With HSE06-D3(BJ)//r²SCAN+rVV10, we obtain for the reaction Ga(CH3)3(g) → Ga(CH3)2* + CH3* (dissociative adsorption; Ga(CH3)2 goes to the As atom and CH3 to the Ga atom) at two top atoms that face each other across a trough (bare Ga and bare As) on bare GaAs(110) (1.35 nm² surface cell) (remark: not checked against measurements) a reaction energy (from the separated reactants to the product) of -1.29 eV. With RPBE//r²SCAN+rVV10, we obtain for the etch step *TaCl2 + *Cl → TaCl3(g) (the Ta is an adatom, and takes Cl from the terrace) on Ta(110) with 0.8×10¹⁴ Cl/cm² on its terrace (1.23 nm² surface cell) (remark: not checked against measurements) a reaction energy (to the separated products) of 3.79 eV, a reaction energy (to the adsorbed product in its lowest form found) of 0.40 eV and a desorption energy of the gaseous product (from its lowest adsorbed form found) of 3.39 eV. With r²SCAN+rVV10, we obtain for the reaction SiHCl* → SiCl* + H* (decomposition of an adsorbed fragment; the group's H moves to a surface Si atom that is two bonds from its site) bridging the two atoms of one dimer (Si and Si) on otherwise clean Si0.5Ge0.5(001)(2×1) of an unrelaxed epilayer lattice-locked to silicon, −2.0% biaxial strain (2.36 nm² surface cell) (remark: not checked against measurements; one random arrangement of the alloy) a reaction energy of 0.08 eV. With optB88-vdW//rev-vdW-DF2, we obtain for the reaction Co(tmeda)Cl* + Al(C2H5)3Cl* → Co(tmeda)(C2H5)Cl* + Al(C2H5)2Cl* on Al/Co-terminated CoAl(110) (tmeda: tetramethylethylenediamine) (remark: this method puts whole depositions too far uphill; the program warned about an electronic state) a reaction energy (each species adsorbed separately) of 0.28 eV. Calculations on the ligand transfer F* + SiCl2(CH3)2 → Cl* + SiFCl(CH3)2, which hands Cl to a top Pb atom (originally bonded to 7 F) on β-PbF2 (111) surface (1.35 nm² surface cell) with HSE06-D3(BJ)//r²SCAN+rVV10 (remark: not checked against measurements; may include a rearrangement of the surface) yield a reaction energy (from the separated reactants to the separated products) of -0.63 eV. With r²SCAN+rVV10//rev-vdW-DF2, we obtain for the surface reaction H2(ad) → 2 H(ad) on Mo(321) with coadsorbed cyclopentadienyl at 2.4 nm⁻² (surface cell area 1.67 nm²) (remark: not checked against measurements; the layer has a lower arrangement that the search missed) a reaction energy (each species adsorbed separately) of -1.04 eV. With r²SCAN on r²SCAN+rVV10 geometries, we obtain for the reaction Si-Si + H2S → Si-SH + H-Si of one molecule with one Si-Si bond in hydrogenated a-SiC containing 42 atom % H (Si40C44H60 supercell) (one scissile bond of 2.4 Å chosen for a low-energy transition state, 3 C and 1 Si around the attacked Si, 3 C and 1 Si around the leaving Si at 96°, 101° and 118° to the scissile bond) (remark: the same calculation in r2SCAN+rVV10 missed its lab check on reaction energies; the glass is a bond-switching model; other bonds change too) a reaction energy (from the free gas and the empty glass, negative if favourable) of 0.57 eV. Calculations on the elementary step cyclo[CH2CH2CH2CH2CH2]* → cyclo[CH2CH2CH2CH2CH]* + H* on tetragonal MoSi2(110) with mixed Mo/Si termination with r²SCAN+rVV10//rev-vdW-DF2 (remark: not checked against measurements) yield a reaction energy (each species adsorbed separately) of 0.40 eV.